r2SCAN+rVV10 gives Sn3Pb3Se4S2 (P1, No. 1) a hole mass (harmonic mean over directions) of 0.374 m_e, a highest zone-centre vibration of the computed cell of 212.3 cm⁻¹ and an energy of mixing from PbSnSe2 and PbSnS2 in the R3m structure of 3.521 meV/atom.
PBEsol predicts that Ga3AlIn2As6 (P1, No. 1) has a formation energy of -0.29 eV/atom.
LDA+SOC gives Ge3S2Se2Te2 (P3m1) (remark: doubtful: it includes the strain energy of another functional's geometry) a formation energy of -0.13 eV/atom.
LDA (VWN) gives Co5Rh4Ru (P4/mmm, No. 123) a density of states within about 0.2 eV of the Fermi level of 2.065 states/eV per atom, a spin polarisation near the Fermi level of -42.59 % and a largest spin moment on one atom of 1.984 μB.
PBEsol gives Ga4B3As7 (R3m, No. 160) a bulk modulus of 87 GPa.
HSE06 gives FeB (Cmcm, No. 63) (sheared by +6.75% between the [100] and [001] axes) (remark: doubtful: the cells may be in different spin or electronic states, so their differences needn't come from the stated change) a lowest optical phonon at the zone centre (negative if imaginary) of 92.37 cm⁻¹.
r2SCAN gives Sn2PbBeTe4 (P2/m, No. 10) a volume of 30.1 Å³/atom.
r2SCAN gives SnZn3 (R-3m, No. 166) a density of 7.116 g/cm³, a mean distance to the nearest neighbour of 2.693 Å, a lattice constant a of 3.208 Å, a lattice constant c of 24.73 Å and a mean distance from the Sn site to its 12 nearest neighbours of 3.073 Å.
HSE06 gives Al3In4As2Sb5 (R3m, No. 160) (+2% [0001] uniaxial strain) an energy relative to the unstrained cell of 3.486 meV/atom and a uniaxial stress, positive in tension of 1.824 GPa.
PET-OMat-S (machine-learned potential) gives HfCuSn (F-43m) a lowest optical phonon at the zone centre (negative if imaginary) of 148.4 cm⁻¹.
PBEsol gives LuLaO3 (P3m1, No. 156) a lowest optical phonon at the zone centre (negative if imaginary) of 99.62 cm⁻¹, a mean lattice thermal conductivity at 300 K of 4.149 W/(m K), a lattice thermal conductivity across the c axis at 300 K of 4.096 W/(m K), a lattice thermal conductivity along the c axis at 300 K of 4.253 W/(m K) and a mean lattice thermal conductivity at 300 K with a single isotope of each element of 4.149 W/(m K).
r2SCAN gives GaCuTa4 (I422, No. 97) a density of states within about 0.2 eV of the Fermi level of 0.582 states/eV per atom, a Drude plasma energy (mean over directions) of 2.965 eV, a Drude plasma energy (in the basal plane) of 2.567 eV, a Drude plasma energy (along c) of 3.633 eV, a resistivity times mean free path, ρλ (mean over directions) of 19.25 10⁻¹⁶ Ω m² and a resistivity times mean free path, ρλ (in the basal plane) of 25.58 10⁻¹⁶ Ω m².